formula; symmetry; case; theory; remark; result; observed
Fe6Ta7; R-3m; spin-polarized, FM; TPSS; -; net magnetic moment μ 0.59 Bohr magnetons per atom; -
GaAlIn2O6; Imm2; -; PBEsol; doubtful; reciprocal of the direction-averaged inverse hole effective mass 2.299 m₀; -
CdSiSeTe2; R3m; -3.6% equibiaxial strain in (0001); rVV10; -; lattice strain perpendicular to the (0001) planes 2.908 %; -
Ba2Hf2N3Cl3; P-4m2; -; LAK; -; m_e* 0.48 m₀; -
Ti3Co3Ge2Si; P-6; -; PBEsol; -; "a 6.039 Å; c-axis length 3.731 Å; crystal density 6.959 g/cc; average nearest-neighbor distance 2.400 Å"; -
ReTiNb2; P2/m; -; BLYP; -; "density of states N(E) averaged over approximately E_F ± 0.2 eV 1.010 states/eV per atom; average electron speed at the Fermi level 4.152 10⁵ m/s"; -
SnSiC2; P3m1; -3% uniaxial strain along [0001], other dimensions held; r2SCAN; -; m_e* 0.39 m₀; -
Sn2W2S7Se; Pm; -; LAK; -; density of states N(E) averaged over approximately E_F ± 0.4 eV 0.271 states/eV per atom; -
tetragonal FeS; -; lattice fixed to that of FeSe; LDA; doubtful; "density of states N(E) averaged over approximately E_F ± 0.2 eV 0.510 states/eV per atom; average electron speed at the Fermi level 3.072 10⁵ m/s"; -
Al2InScN4; P3m1; -3% biaxial (10-10) strain at constant perpendicular cell length; PBEsol; -; "strain energy E_s 28.23 meV atom⁻¹; mean biaxial stress (tension positive) -12.65 GPa"; -
moissanite-6H (SiC); -; -; PBE+D3; -; calculated min. direct gap 3.121 eV; SiC (cubic, F-43m): smallest direct gap 6.0 eV (300 K)
NiCrMo4P6; C2/m; -; PBE; -; atomic volume 14.1 Å3/atom; -